Al$_2$Cs$_3$H$_9$ in P6$_3$/mmc by DFT-r2SCAN -> occupation n_5p per Cs atom 6.0, occupied Cs 5p band center relative to the valence band maximum -7.60 eV, occupation n_3p per Al atom 2.0, occupied Al 3p band center relative to the valence band maximum -2.62 eV, occupation n_1s per H atom 1.3, occupied H 1s band center relative to the valence band maximum -1.73 eV
Y5Sc4Pd4 in I4/m by DFT-r2SCAN -> ΔE$_f$ -0.55 eV/atom
CSbV$_3$ in Cmcm by DFT-r2SCAN -> avg. Bader vol. (V) 10.7 Å3, avg. Bader vol. (C) 11.5 Å3, avg. Bader vol. (Sb) 25.0 Å3
RbLiOs2O8 in C2/m by DFT-r2SCAN -> hole eff. mass (8° from [101]) 29 m0, hole eff. mass (b direction) 30 m0
OTl$_2$ in R-3m by r2SCAN+rVV10 shifted to the HSE06 gap -> calculated excess of the optical onset over the energy gap 0.13 eV, absorption threshold for vertical transitions at α = 10 μm⁻¹ 1.18 eV, direct-transition absorption coefficient α(589 nm) 28 per μm, ideal solar cell efficiency η (thickness L = 0.5 μm, direct absorption) 28.3 %
ClCs$_2$I$_5$V in Cm by r2SCAN+U+rVV10 -> electric field gradient V$_{zz}$ at Cs -1.95 ×10²¹ V/m², EFG asymmetry (Cs) 0.88, Cs quadrupolar coupling magnitude 0.162 MHz, highest pure quadrupole resonance frequency of cesium 0.032 MHz, electric field gradient V$_{zz}$ at V -5.06 ×10²¹ V/m², EFG asymmetry (V) 0.67
Rb3NaPa3Se8 in R-3m by r2SCAN+rVV10 -> calculated VBM–CBM gap 0.66 eV
BaO$_{10}$Sm$_2$Ti$_3$ in Cmcm by DFT-r2SCAN -> occupation n_2p per O atom 4.9, occupied O 2p band center relative to the valence band maximum -2.19 eV
CrO$_8$S$_2$ in P1 by r2SCAN+U -> stiffness coefficient c$_{45}$ -0.6 GPa, stiffness coefficient c$_{46}$ 0.6 GPa, stiffness coefficient c$_{56}$ 1.7 GPa
Y6Cu2S in P21/c by DFT-r2SCAN -> 4d-projected local density of states at the Fermi level per eV per yttrium atom 0.95, 3d-projected local density of states at the Fermi level per eV per copper atom 0.077, 3p-projected local density of states at the Fermi level per eV per sulfur atom 0.037
AlMgPtRu in F-43m by DFT-r2SCAN -> reflectance at 450 nm 46 %, reflectance at 550 nm 55 %, reflectance at 633 nm 54 %, reflectance at 650 nm 53 %
FO$_7$Ta$_3$ in Cmmm by r2SCAN shifted to the HSE06 gap -> refractive index n (λ → ∞) 2.17, ε$_∞$ 4.71, optical constant n at 589 nm 2.24, birefringence Δn at long wavelengths 0.162, birefringence (λ = 589 nm) 0.175, Abbe coefficient 23